Within r2SCAN+D3(BJ), PtNbHfS₆ (#156) (uniaxial [112̄0] strain of +1%) is found to have a mean atomic volume of 20.2 Å3/atom. NaAg3VTe4 (P-43m) was studied in r²SCAN, where its mean atomic volume equals 31.6 Å3/atom. Within r²SCAN, ordered Sn₀.₂₅Ge₀.₇₅Te (#47) (at 2 gigapascals) is found to have a mean atomic volume of 27.1 Å3/atom. Within GGA-PBEsol, NiPt₂CoMo₄ (#38) is found to have a mean atomic volume of 13.9 Å3/atom.